Relaxed structures from a DFT study of MoOBr adsorbed on Si-terminated Mo3Si(110) precovered with 11.8 O per nm²

They can include metastable forms and reference structures, such as a clean host or a free molecule. Learned potentials proposed many of the starting structures, and made any amorphous part.

A slab (BrMo49O17Si24), relaxed in rev-vdW-DF2 with the first 32 atoms held:
91
Lattice="11.9807 0 0 -3.9936 11.2955 0 0 0 22.5" pbc="T T F"
Si 5.99 0 6
Si 9.984 1.412 6
Si 1.997 2.824 6
Si 5.99 4.236 6
Si -1.997 5.648 6
Si 1.997 7.06 6
Si 5.99 8.472 6
Si -1.997 9.884 6
Mo 0.499 0.706 6.865
Mo 3.494 0.706 6.865
Mo -0.499 3.53 6.865
Mo 8.486 3.53 6.865
Mo 4.493 6.354 6.865
Mo 7.488 6.354 6.865
Mo 0.499 9.178 6.865
Mo 3.494 9.178 6.865
Mo 7.987 0.706 7.729
Mo 5.99 2.118 7.729
Mo 3.994 3.53 7.729
Mo 1.997 4.942 7.729
Mo 0 6.354 7.729
Mo -1.997 7.766 7.729
Mo 7.987 9.178 7.729
Mo 5.99 10.589 7.729
Mo 1.498 2.118 8.594
Mo 10.483 2.118 8.594
Mo 6.489 4.942 8.594
Mo 9.485 4.942 8.594
Mo 2.496 7.766 8.594
Mo 5.491 7.766 8.594
Mo -1.498 10.589 8.594
Mo 1.498 10.589 8.594
Si 4.032 9.879 9.421
Si 11.965 0.014 9.454
Si 3.969 1.423 9.481
Si 8.03 2.78 9.482
Si -0.018 4.234 9.485
Si 4.017 5.647 9.465
Si 7.956 7.105 9.469
Si -0.021 8.471 9.462
Mo 6.46 0.756 10.294
Mo 5.49 3.518 10.325
Mo 1.426 6.307 10.329
Mo -1.5 6.407 10.329
Mo -2.495 9.149 10.306
Mo 9.428 0.642 10.381
Mo 2.554 3.586 10.417
Mo 6.512 9.226 10.396
Mo 8.018 4.927 11.031
Mo 2 9.192 10.994
Mo 0.012 2.144 11.099
Mo 3.932 7.707 11.107
Mo 2.016 0.679 11.173
Mo 0.062 10.614 11.196
Mo 6.059 6.336 11.331
Mo 10.027 3.537 11.369
Mo 7.385 2.019 12.115
Mo 4.671 2.083 12.139
Mo 3.549 5.123 12.096
Mo -0.573 7.725 12.126
Mo 8.536 7.75 12.097
Mo 4.162 10.483 12.071
Mo 7.707 10.649 12.071
Mo 0.536 5.01 12.151
Si 10.05 1.194 12.762
Si 5.836 8.657 12.759
Si -1.893 9.848 12.836
O 1.018 1.762 12.935
Si 2.233 2.883 12.93
O 5.384 5.346 13.129
O 3.397 6.969 13.094
O -1.298 4.507 13.167
O 6.782 7.406 13.206
Si 1.981 7.827 13.182
O 9.16 2.458 13.261
Si 6.768 4.431 13.25
Si 9.271 5.397 13.283
Si 1.766 10.531 13.39
O 7.117 0.254 13.493
O 0.711 6.779 13.482
O 8.603 9.399 13.504
O 6.156 2.908 13.553
O 1.996 4.385 13.574
O -2.147 6.936 13.556
O 10.85 0.192 13.737
O 4.87 9.5 13.73
Mo 3.567 0.197 13.792
O 3.425 2.166 13.9
O 8.007 4.918 14.281
O 2.003 9.086 14.256
Br -0.563 10.537 15.996

A slab (BrMo49O17Si24), relaxed in rev-vdW-DF2 with the first 32 atoms held:
91
Lattice="11.9807 0 0 -3.9936 11.2955 0 0 0 22.5" pbc="T T F"
Si 5.99 0 6
Si 9.984 1.412 6
Si 1.997 2.824 6
Si 5.99 4.236 6
Si -1.997 5.648 6
Si 1.997 7.06 6
Si 5.99 8.472 6
Si -1.997 9.884 6
Mo 0.499 0.706 6.865
Mo 3.494 0.706 6.865
Mo -0.499 3.53 6.865
Mo 8.486 3.53 6.865
Mo 4.493 6.354 6.865
Mo 7.488 6.354 6.865
Mo 0.499 9.178 6.865
Mo 3.494 9.178 6.865
Mo 7.987 0.706 7.729
Mo 5.99 2.118 7.729
Mo 3.994 3.53 7.729
Mo 1.997 4.942 7.729
Mo 0 6.354 7.729
Mo -1.997 7.766 7.729
Mo 7.987 9.178 7.729
Mo 5.99 10.589 7.729
Mo 1.498 2.118 8.594
Mo 10.483 2.118 8.594
Mo 6.489 4.942 8.594
Mo 9.485 4.942 8.594
Mo 2.496 7.766 8.594
Mo 5.491 7.766 8.594
Mo -1.498 10.589 8.594
Mo 1.498 10.589 8.594
Si 3.989 1.447 9.415
Si 0.039 4.213 9.447
Si -0.002 0.042 9.472
Si 7.94 2.846 9.475
Si 4.008 5.64 9.462
Si 8.005 7.048 9.488
Si 0.023 8.45 9.471
Si 3.994 9.887 9.472
Mo 6.541 0.726 10.298
Mo 2.516 3.537 10.347
Mo 1.479 6.329 10.304
Mo -1.457 6.356 10.296
Mo -2.492 9.1 10.342
Mo 9.46 0.673 10.36
Mo 5.46 3.499 10.383
Mo 6.566 9.243 10.353
Mo 9.965 3.536 11.032
Mo 0.039 10.621 11.006
Mo 1.986 0.656 11.114
Mo 5.995 6.438 11.15
Mo 3.968 7.798 11.121
Mo 8.01 4.989 11.331
Mo 1.986 9.171 11.338
Mo -0.029 2.184 11.358
Mo 3.443 5.117 12.044
Mo 4.493 1.902 12.05
Mo 7.461 2.025 12.118
Mo 0.434 4.998 12.054
Mo -0.558 7.711 12.077
Mo 4.44 10.617 12.123
Mo 7.63 10.678 12.107
Mo 8.587 7.848 12.195
Si 2.244 2.852 12.786
Si 5.815 4.456 12.759
Si 6.046 8.613 12.8
O 11.246 1.19 13.137
O 1.175 8.186 13.148
O -2.492 11.199 13.094
O 0.706 3.213 13.193
O 7.234 3.815 13.238
O 8.682 5.922 13.171
Si -1.195 10.165 13.21
O 2.675 10.189 13.157
Si 9.901 2.163 13.255
Si 9.978 4.874 13.262
Si 2.444 7.165 13.255
Si 1.292 11.093 13.3
O 5.883 1.346 13.516
O 1.903 5.596 13.466
O -0.739 5.936 13.496
O -1.782 8.628 13.52
O 7.516 9.06 13.542
O 8.678 1.07 13.563
O 3.377 2.238 13.758
Mo 4.712 6.909 13.83
O 4.717 4.896 13.939
O 9.952 3.518 14.262
O 0.041 10.591 14.284
Br 4.598 8.051 15.944

A slab (BrMo49O17Si24), relaxed in rev-vdW-DF2 with the first 32 atoms held:
91
Lattice="11.9807 0 0 -3.9936 11.2955 0 0 0 22.5" pbc="T T F"
Si 5.99 0 6
Si 9.984 1.412 6
Si 1.997 2.824 6
Si 5.99 4.236 6
Si -1.997 5.648 6
Si 1.997 7.06 6
Si 5.99 8.472 6
Si -1.997 9.884 6
Mo 0.499 0.706 6.865
Mo 3.494 0.706 6.865
Mo -0.499 3.53 6.865
Mo 8.486 3.53 6.865
Mo 4.493 6.354 6.865
Mo 7.488 6.354 6.865
Mo 0.499 9.178 6.865
Mo 3.494 9.178 6.865
Mo 7.987 0.706 7.729
Mo 5.99 2.118 7.729
Mo 3.994 3.53 7.729
Mo 1.997 4.942 7.729
Mo 0 6.354 7.729
Mo -1.997 7.766 7.729
Mo 7.987 9.178 7.729
Mo 5.99 10.589 7.729
Mo 1.498 2.118 8.594
Mo 10.483 2.118 8.594
Mo 6.489 4.942 8.594
Mo 9.485 4.942 8.594
Mo 2.496 7.766 8.594
Mo 5.491 7.766 8.594
Mo -1.498 10.589 8.594
Mo 1.498 10.589 8.594
Si 7.974 11.293 9.434
Si 4.026 1.39 9.459
Si 7.975 2.808 9.454
Si 0.008 4.238 9.472
Si 3.982 5.681 9.479
Si 7.97 7.074 9.468
Si -0.047 8.493 9.47
Si 4.047 9.854 9.455
Mo 6.55 0.695 10.299
Mo 9.476 0.679 10.291
Mo 5.479 3.45 10.333
Mo 2.54 3.582 10.331
Mo -1.451 6.39 10.339
Mo -2.542 9.137 10.343
Mo 1.468 6.324 10.362
Mo 6.536 9.217 10.409
Mo 1.981 0.74 11.023
Mo 1.967 9.19 11.024
Mo 9.951 3.47 11.106
Mo 8.017 4.936 11.125
Mo 5.956 6.243 11.149
Mo 0.005 2.182 11.232
Mo 3.931 7.794 11.325
Mo -0.035 10.616 11.294
Mo 7.491 2.001 12.125
Mo 4.494 2.108 12.073
Mo 0.446 4.968 12.09
Mo 3.545 4.957 12.076
Mo 8.525 7.622 12.091
Mo -0.528 7.81 12.118
Mo 4.474 10.645 12.067
Mo 7.571 10.805 12.073
Si -1.973 5.626 12.836
Si 6.151 8.378 12.752
Si 10.044 1.548 12.975
O 4.739 0.252 13.099
O 0.666 3.12 13.147
Si 6.537 4.294 13.146
O 5.353 5.438 13.12
O 3.22 6.809 13.093
O -0.896 9.697 13.107
Si 2.066 2.22 13.204
O 4.663 8.867 13.2
Si 1.907 7.822 13.254
Si 2.043 10.524 13.251
Si -2.056 10.868 13.329
O 5.963 2.748 13.435
O 6 11.227 13.447
O 3.317 3.288 13.476
O -1.983 7.204 13.493
O 7.295 0.282 13.553
O 0.674 6.765 13.584
O 7.266 7.747 13.72
O -3.494 10.211 13.735
Mo 8.884 3.861 13.873
O 2.144 0.946 14.283
O 1.963 9.179 14.258
O 9.966 2.377 14.413
Br 8.324 5.25 15.769

A slab (BrMo49O17Si24), relaxed in rev-vdW-DF2 with the first 32 atoms held:
91
Lattice="11.9807 0 0 -3.9936 11.2955 0 0 0 22.5" pbc="T T F"
Si 5.99 0 6
Si 9.984 1.412 6
Si 1.997 2.824 6
Si 5.99 4.236 6
Si -1.997 5.648 6
Si 1.997 7.06 6
Si 5.99 8.472 6
Si -1.997 9.884 6
Mo 0.499 0.706 6.865
Mo 3.494 0.706 6.865
Mo -0.499 3.53 6.865
Mo 8.486 3.53 6.865
Mo 4.493 6.354 6.865
Mo 7.488 6.354 6.865
Mo 0.499 9.178 6.865
Mo 3.494 9.178 6.865
Mo 7.987 0.706 7.729
Mo 5.99 2.118 7.729
Mo 3.994 3.53 7.729
Mo 1.997 4.942 7.729
Mo 0 6.354 7.729
Mo -1.997 7.766 7.729
Mo 7.987 9.178 7.729
Mo 5.99 10.589 7.729
Mo 1.498 2.118 8.594
Mo 10.483 2.118 8.594
Mo 6.489 4.942 8.594
Mo 9.485 4.942 8.594
Mo 2.496 7.766 8.594
Mo 5.491 7.766 8.594
Mo -1.498 10.589 8.594
Mo 1.498 10.589 8.594
Si 3.958 1.464 9.428
Si 0.051 4.209 9.422
Si 3.99 5.638 9.434
Si 3.998 9.898 9.432
Si 0.033 0.039 9.509
Si 7.941 2.834 9.481
Si 8.006 7.068 9.452
Si 0.014 8.422 9.456
Mo 6.493 0.763 10.305
Mo -1.439 6.368 10.309
Mo -2.51 9.108 10.336
Mo 6.537 9.25 10.325
Mo 9.431 0.657 10.354
Mo 5.469 3.545 10.417
Mo 2.512 3.567 10.403
Mo 1.505 6.316 10.406
Mo 9.94 3.499 11.015
Mo -0.024 10.544 11.001
Mo 5.999 6.466 11.082
Mo 3.995 7.799 11.057
Mo 2.005 9.236 11.107
Mo 8.041 5.049 11.163
Mo 2.016 0.68 11.344
Mo -0.042 2.118 11.372
Mo 4.536 1.891 11.979
Mo 0.236 4.908 11.985
Mo 8.55 7.766 12.139
Mo 4.357 10.582 12.09
Mo 7.555 10.593 12.121
Mo 7.411 2.017 12.181
Mo 3.583 5.074 12.173
Mo -0.502 7.66 12.169
Si 6.09 4.37 12.821
Si 2.208 7.139 12.839
Si 5.986 8.588 12.75
Si 2.183 3.117 13.027
O 11.199 1.107 13.14
O 2.541 10.011 13.1
O -2.623 10.947 13.11
O 2.825 1.625 13.175
O 0.552 3.183 13.153
O 8.562 5.756 13.184
Si -1.289 9.972 13.237
Si 9.832 2.04 13.253
Si 9.85 4.721 13.296
Si 1.159 10.909 13.268
O 5.674 1.176 13.516
O -0.8 5.708 13.521
O -1.877 8.442 13.544
O 7.442 8.949 13.53
O 8.609 0.944 13.566
O 6.998 3.378 13.694
O 0.895 7.639 13.657
O 5.189 5.389 13.786
Mo 4.425 7.178 13.82
O 2.897 4.26 13.919
O 9.857 3.366 14.284
O -0.07 10.433 14.295
Br 3.917 8.284 15.875

A slab (BrMo49O17Si24), relaxed in rev-vdW-DF2 with the first 32 atoms held:
91
Lattice="11.9807 0 0 -3.9936 11.2955 0 0 0 22.5" pbc="T T F"
Si 5.99 0 6
Si 9.984 1.412 6
Si 1.997 2.824 6
Si 5.99 4.236 6
Si -1.997 5.648 6
Si 1.997 7.06 6
Si 5.99 8.472 6
Si -1.997 9.884 6
Mo 0.499 0.706 6.865
Mo 3.494 0.706 6.865
Mo -0.499 3.53 6.865
Mo 8.486 3.53 6.865
Mo 4.493 6.354 6.865
Mo 7.488 6.354 6.865
Mo 0.499 9.178 6.865
Mo 3.494 9.178 6.865
Mo 7.987 0.706 7.729
Mo 5.99 2.118 7.729
Mo 3.994 3.53 7.729
Mo 1.997 4.942 7.729
Mo 0 6.354 7.729
Mo -1.997 7.766 7.729
Mo 7.987 9.178 7.729
Mo 5.99 10.589 7.729
Mo 1.498 2.118 8.594
Mo 10.483 2.118 8.594
Mo 6.489 4.942 8.594
Mo 9.485 4.942 8.594
Mo 2.496 7.766 8.594
Mo 5.491 7.766 8.594
Mo -1.498 10.589 8.594
Mo 1.498 10.589 8.594
Si 0.033 4.215 9.434
Si -0.001 8.44 9.435
Si 0.015 0.011 9.468
Si 3.966 1.44 9.457
Si 7.923 2.802 9.486
Si 4.031 5.636 9.472
Si 7.962 7.063 9.457
Si 4.004 9.896 9.472
Mo 9.407 0.671 10.345
Mo 1.486 6.28 10.268
Mo -1.456 6.39 10.3
Mo -2.515 9.121 10.325
Mo 6.47 0.732 10.368
Mo 5.463 3.53 10.424
Mo 2.534 3.593 10.358
Mo 6.515 9.237 10.384
Mo 9.972 3.514 10.996
Mo 0.006 10.501 11.046
Mo 8.027 4.955 11.131
Mo 4.019 7.773 11.125
Mo 2.009 9.151 11.096
Mo -0.024 2.089 11.185
Mo 2.032 0.588 11.306
Mo 6.058 6.434 11.328
Mo 0.42 4.953 12.029
Mo 4.45 1.949 12.078
Mo 8.579 7.656 12.057
Mo 7.487 10.723 12.093
Mo 7.435 2.075 12.195
Mo -0.53 7.569 12.159
Mo 3.394 4.937 12.33
Mo 4.523 10.759 12.274
Si 1.946 7.064 12.646
Si 1.804 2.876 12.716
Si 5.84 4.071 13.036
O 8.632 5.705 13.04
Si 5.711 8.575 13.033
O 11.378 1.321 13.146
O 5.247 5.63 13.072
O -2.679 10.851 13.101
O 2.688 1.575 13.166
Si 9.975 2.2 13.225
Si 9.992 4.791 13.24
O 6.871 7.418 13.156
Si -1.309 9.919 13.204
Si 1.283 10.837 13.301
O 5.699 1.139 13.49
O -0.761 5.868 13.546
O -1.916 8.392 13.522
O 8.738 1.122 13.565
O 4.373 3.466 13.562
O 1.817 4.257 13.632
O 6.196 10.069 13.609
O 7.137 3.46 13.733
Mo 3.437 8.436 13.84
O 2.734 10.208 13.916
O -0.056 10.368 14.232
O 10.028 3.492 14.292
Br 3.843 7.258 15.884

A slab (Mo48O16Si24), relaxed in rev-vdW-DF2 with the first 32 atoms held:
88
Lattice="11.9807 0 0 -3.9936 11.2955 0 0 0 22.5" pbc="T T F"
Si 5.99 0 6
Si 9.984 1.412 6
Si 1.997 2.824 6
Si 5.99 4.236 6
Si -1.997 5.648 6
Si 1.997 7.06 6
Si 5.99 8.472 6
Si -1.997 9.884 6
Mo 0.499 0.706 6.865
Mo 3.494 0.706 6.865
Mo -0.499 3.53 6.865
Mo 8.486 3.53 6.865
Mo 4.493 6.354 6.865
Mo 7.488 6.354 6.865
Mo 0.499 9.178 6.865
Mo 3.494 9.178 6.865
Mo 7.987 0.706 7.729
Mo 5.99 2.118 7.729
Mo 3.994 3.53 7.729
Mo 1.997 4.942 7.729
Mo 0 6.354 7.729
Mo -1.997 7.766 7.729
Mo 7.987 9.178 7.729
Mo 5.99 10.589 7.729
Mo 1.498 2.118 8.594
Mo 10.483 2.118 8.594
Mo 6.489 4.942 8.594
Mo 9.485 4.942 8.594
Mo 2.496 7.766 8.594
Mo 5.491 7.766 8.594
Mo -1.498 10.589 8.594
Mo 1.498 10.589 8.594
Si 3.97 1.446 9.428
Si 3.984 5.635 9.427
Si -0.006 0.044 9.477
Si 7.946 2.849 9.476
Si 0.039 4.215 9.469
Si 8.014 7.033 9.5
Si -0.004 8.437 9.481
Si 4.018 9.876 9.468
Mo 6.512 0.748 10.3
Mo 5.459 3.477 10.318
Mo 1.459 6.345 10.324
Mo -1.456 6.359 10.349
Mo -2.512 9.092 10.349
Mo 6.563 9.239 10.309
Mo 9.446 0.674 10.358
Mo 2.521 3.555 10.394
Mo 9.95 3.529 11.043
Mo 0.011 10.6 11
Mo 1.96 0.631 11.128
Mo 5.982 6.382 11.111
Mo 2.012 9.253 11.15
Mo 3.97 7.76 11.155
Mo -0.058 2.153 11.358
Mo 7.953 4.953 11.406
Mo 3.556 5.151 12.021
Mo 4.498 1.966 12.067
Mo 7.432 2.018 12.119
Mo 0.447 4.978 12.099
Mo 4.384 10.587 12.093
Mo 7.574 10.627 12.118
Mo -0.535 7.731 12.177
Mo 8.535 7.83 12.196
Si 5.898 8.581 12.712
Si 2.215 2.828 12.792
Si 5.68 4.345 12.79
Si 2.043 7.101 12.841
O 11.207 1.162 13.138
O 2.599 10.119 13.103
O -2.547 11.174 13.086
O 0.679 3.196 13.204
O 7.196 3.839 13.212
O 8.669 5.899 13.199
Si -1.243 10.15 13.226
Si 9.864 2.134 13.258
Si 9.962 4.845 13.297
Si 1.251 11.067 13.271
O 5.875 1.307 13.514
O 2.111 5.568 13.518
O -1.869 8.63 13.541
O 8.632 1.048 13.557
O -0.734 5.857 13.565
O 0.959 8.018 13.604
O 7.314 8.928 13.567
O 3.301 2.199 13.788
O 9.908 3.476 14.276
O -0.009 10.615 14.27
